First-principles data

We ran rev-vdW-DF2 on solid Cr(C13H14)(CO)3 (C13H14 has SMILES C=CCC1C(C)=Cc2ccccc21) (molecular crystal, space group P21/c, Z = 4 in the primitive cell) (remark: this method missed its lab check on differences between like compounds; this functional's sublimation energies depend on the pseudopotentials) and found that its static sublimation energy (no vibrations) is 129.2 kJ/mol, its sublimation enthalpy at 298 K (estimated as the static energy minus 2RT) is 124.3 kJ/mol, its energy to separate the crystal into unrelaxed molecules is 132.8 kJ/mol and its energy change of a free molecule on relaxing from its shape in the crystal is -3.6 kJ/mol.
We ran r2SCAN+rVV10 on Cd on Ga's site in zinc-blende GaSb (F-43m) and found that its Bader charge of the Cd atom (defect charge -1) is 0.26 e.
We ran PBEsol on HSE06 geometries on Sc on Mg's site next to Sc on Mg's site in MgO (Fm-3m) (charge +1, spin 1/2, about D2h symmetry, nucleus: Sc with 6 O at 2.11 to 2.17 Å, part of the defect and with the most spin, mean of 2 alike) and found that its net spin on the atom (in its Voronoi cell) is 0.382 electrons.
We ran r2SCAN with a full core hole on an O atom (neighbours Zn at 2.00 Å (which has 4 O), In at 2.10 Å (6 O), In at 2.22 Å (6 O), In at 2.22 Å (6 O)) in non-crystalline InGaZnO4 formed by cooling at 270 kelvin per picosecond (melt-quench model no. 6, without defects, 1 eV smearing, energy calibration from the experimental ZnO peak position) (remark: such values missed their lab check; a learned potential made the glass) and found that its onset of the O K-edge absorption (where the cross-section reaches 0.25 Mb) is 532.02 eV, its centroid of the O K-edge absorption (over 528 to 548 eV) is 538.31 eV, its peak energy of the O K-edge absorption (1st of 2 peaks) is 533.9 eV and its peak energy of the O K-edge absorption (2nd of 2 peaks) is 538.0 eV.
We ran optB88-vdW//rev-vdW-DF2 on the splitting of surface-bound SiH2I2 into surface-bound SiHI2 and H on the Co/Si-terminated (100) face of CoSi already carrying 3.4 CO adsorbates per square nanometer (simulation cell of 1.17 nm² in the surface plane) (remark: the same calculation in rev-vdW-DF2 missed its lab check on clean surfaces' barriers; an adsorbed state may be short-lived) and found that its activation barrier from the adsorbed reactant is 0.27 eV.
When the gas-phase ligand exchange Ir(hfac)(CO)2 + BH3 → IrH(CO)2 + BH2OC(CF3)(CHC(CF3)(O)) (hfac: hexafluoroacetylacetonate) is calculated with ωB97M-V//ωB97X-D3(BJ) (remark: not checked against measurements), the reaction enthalpy at 298 K is 32.2 kJ/mol, the Gibbs energy of reaction at 100 °C and 1 bar is 14.1 kJ/mol, the Gibbs energy of reaction at 200 °C and 1 bar is 8.6 kJ/mol, the Gibbs energy of reaction at 300 °C and 1 bar is 3.0 kJ/mol and the Gibbs energy of reaction at 400 °C and 1 bar is -2.7 kJ/mol.
When an F atom (bonded to B) of intact adsorbed BF3 on bare, unpassivated (10-10) AlN (adsorbed at an areal density of 1.08/nm²) is calculated with r2SCAN ΔSCF on r2SCAN+rVV10 geometries (remark: not checked against measurements; at best metastable, as a reacted form is lower; a bond of the surface opens), the core-level F 1s binding-energy shift (relative to F bonded to B in gaseous BF3) is -3.76 eV, the initial-state part of the F 1s shift (relative to F bonded to B in gaseous BF3) is -1.84 eV and the final-state (screening) part of the F 1s shift (relative to F bonded to B in gaseous BF3) is -1.92 eV.
When boron ingress at the (111) face of molybdenum (1.9 B atoms/nm², from the lowest-energy site within 2.15 Å below the surface to the lowest-energy site at a depth of 2.15–4.3 Å) is calculated with RPBE on rescaled rev-vdW-DF2 geometries (remark: not checked against measurements; a host atom moved far off its site), the overall barrier (without zero-point energy) is 2.03 eV.
When one F atom on a free-standing hexagonal BN monolayer with one N atom and its three nearest neighbours removed and each of the 6 pore-edge atoms saturated by one H is calculated with RPBE-D3(0) on r2SCAN+rVV10 geometries (remark: barely checked against measurements), the binding energy (at its deepest site, against the free atom, positive if bound) is 2.11 eV, the energy relative to ½ F2 (at its deepest site) is -1.14 eV and the energy relative to an adatom on the pristine sheet (at its deepest site) is -0.32 eV.
We ran r2SCAN ΔSCF on r2SCAN+rVV10 geometries on an O atom (in C8H24N4O3Ta; bonded to C, O and Ta) of the adsorbed product of the step O-Ta(NMe2)4* + O3 → O-Ta(NMe2)3(NMeCH2-OOOH)* (earlier: Ta(NMe2)5 binds at O-H and loses NMe2 as HNMe2) on α-cristobalite SiO2 (101) with silanol number α_OH = 4.9 nm⁻² (single silanols) (adsorbed at an areal density of 0.61/nm²) (remark: not checked against measurements; the product may have lower forms) and found that its initial-state part of the O 1s shift (relative to O bonded to O in gaseous O3) is -0.67 eV.
We ran rev-vdW-DF2 on the NH2NH adsorbate on Ru(0001) with an existing adlayer of 1.9 C5H4Me per nm² (simulation cell of 1.59 nm² in the surface plane) (remark: this method missed its lab check on clean surfaces; the clean surface's cell may differ in width) and found that its change in adsorption energy from the clean surface (positive if weaker) is 0.40 eV.
We ran r2SCAN on HSE06 geometries on a defect pair of S substituting for O and Cu substituting for Zn in wurtzite zinc monoxide (P63mc) (charge +2, spin 1/2, about C1 symmetry, nucleus: O with 4 Zn at 1.97 to 2.00 Å, 2.87 Å from the atom with the most spin) and found that its quadrupole coupling eQVzz/h of ¹⁷O is -0.69 MHz and its net spin on the atom (in its Voronoi cell) is 0.007 electrons.
When rock salt ZnS with Mg on 33.3% of the cation sites (stress-free, one quasi-random Zn32Mg16S48 cell) is calculated with r2SCAN (remark: not checked against measurements), the lattice constant a is 5.115 Å.
When a Si atom (bonded to 3 O and C, and to O of the surface) of intact adsorbed Si(nPr)(OMe)3 on hydroxylated monoclinic ZrO2(-111) surface (4.5 bridging OH/nm²) (adsorbed at an areal density of 0.75/nm²) is calculated with PBEsol ΔSCF on r2SCAN+rVV10 geometries (remark: its lab check passed, but had no case like this; a bond of the surface opens), the core-level Si 2p3/2 binding energy (from the vacuum level of the adsorbate-free surface, calibrated to one measured line) is 107.07 eV.
We ran HSE06 ΔSCF on r2SCAN geometries on Bi on Ge's site next to interstitial H in diamond-cubic Ge (Fd-3m) (at the measured lattice, charge 0, atom: Bi with 4 Ge at 2.69 to 3.02 Å, part of the defect) (remark: such values missed their lab check, which had only other elements; one k-point can split like atoms by about 0.3 eV; the frozen core may make Bi's shifts too large) and found that its core-level Bi 4f binding-energy shift (relative to Bi on Ge's site at charge +1) is -0.66 eV.
We ran PBEsol on diffusion of hydrogen along the Σ3 (112)[1-10] symmetrical tilt grain boundary in body-centered cubic niobium (remark: the same calculation in r2SCAN missed its lab check) and found that its energy of the substitutional H above the most stable state of H there is 2.25 eV and its energy of the interstitial H above the most stable state of H there is 0.00 eV.